Calculated properties

| formula | system | method | remark | charge state of lowest formation energy with EF at the VBM of In₂O₃ in the bixbyite structure [e] | lowest-energy charge state when the Fermi level lies at the conduction band edge of bixbyite In₂O₃ [e] |
|---|---|---|---|---|---|
| O vacancy with 2 N in place of 2 O beside it near the interface of amorphous Al2O3 on bixbyite In2O3(001) | at a depth of 0.0 Å from interface 1 in bixbyite In₂O₃ | HISS | one site in one model; shallow levels aren't counted; includes a wider rearrangement of the stack | 4 | 3 |